[DFT (r2SCAN)] Nb10C7 (C2/m): density = 7.60 g/cm3, E_hull (compound itself excluded from the hull) = 48 meV per atom, cohesive energy per atom = 7.53 eV atom⁻¹, DOS at the Fermi level = 0.34 per eV per atom
[DFT (r2SCAN)] tetragonal CrB: density = 6.33 g/cm3, E_hull (compound itself excluded from the hull) = -60 meV per atom, cohesive energy per atom = 5.26 eV atom⁻¹, DOS at the Fermi level = 0.47 per eV per atom; vs measured: density = 6200 kg/m³, or 6.2 g/cm³ (tetragonal)
[r2SCAN+rVV10] Cs2Ni15Ir3In16Sb4 (R3m): density = 8.52 g/cm3, E_hull (compound itself excluded from the hull) = 57 meV per atom, cohesive energy per atom = 4.01 eV atom⁻¹, DOS at the Fermi level = 0.47 per eV per atom
[DFT (r2SCAN)] CsHf3N4 (P-6m2): density = 10.52 g/cm3, E_hull (compound itself excluded from the hull) = 122 meV per atom, cohesive energy per atom = 6.38 eV atom⁻¹, DOS at the Fermi level = 0.11 per eV per atom
[r2SCAN+rVV10] Cs2Sc5MgIr8Ge2 (I4/mmm): density = 10.22 g/cm3, cohesive energy per atom = 5.88 eV atom⁻¹, DOS at the Fermi level = 0.439 per eV per atom
[DFT (r2SCAN)] Ge (P43212): density = 5.77 g/cm3, E_hull (compound itself excluded from the hull) = 177 meV per atom, cohesive energy per atom = 3.70 eV atom⁻¹; vs measured: density = 5880 kg/m³ (γ, tP12, metastable, decompressed from high pressure); Ge (Fd-3m): cohesive energy = 3.85 eV per atom (experimental)
[DFT (r2SCAN)] Ni25RhPd5AuGe30BAs (Pm): density = 8.55 g/cm3, E_hull (compound itself excluded from the hull) = 47 meV per atom, cohesive energy per atom = 4.49 eV atom⁻¹, DOS at the Fermi level = 0.29 per eV per atom
[DFT (r2SCAN)] inverse spinel Mg2TiO4 (Imma): density = 3.56 g/cm3, E_hull (compound itself excluded from the hull) = 26 meV per atom, cohesive energy per atom = 5.92 eV atom⁻¹; vs measured: Mg2TiO4 (Fd-3m): density = 3.52 g/cm³ (single crystal, synthetic octahedral crystals, specific gravity)